First-principles data

CdHg5S4Se2 in P1 by PET-OMat-S+D3(BJ) (machine-learned potential) → volume per atom 24.3 A^3/atom
LiScSn2O6 in R3, +2.4% uniaxial strain along [0001] by HSE → length of lattice vector a 5.262 angstrom, length of lattice vector c 14.46 angstrom, density 5.534 g cm⁻³, mean nearest-neighbour distance 2.040 angstrom, smallest first-neighbour distance of lithium 2.041 angstrom, longest center-to-vertex distance in the Li coordination polyhedron 2.041 angstrom
Y₂O₂Te (yttrium oxytelluride) in No. 139, at 10 GPa by r²SCAN (remark: without LO-TO splitting) → top zone-centre optical mode 567 cm-1
Lu1 Na1 Te2 in No. 166 by LDA+SOC → computed band-gap energy 0.77 eV
Fe2InB2 in Cmmm by r²SCAN (remark: not the ground state; without LO-TO splitting) → top zone-centre optical mode 904 cm-1
Al1 Ga1 O2 in No. 166, +2.4% uniaxial strain along [1-100] by PET-MAD-S 1.6 (machine-learned potential) → volume per atom 10.4 A^3/atom
Ca2 Pb1 Se3 in No. 164 by DFT-LDA → CBM effective mass 0.21 m_e
Ba2 Cd1 In2 O6 in No. 12 by HISS (remark: without LO-TO splitting) → top zone-centre optical mode 711 cm-1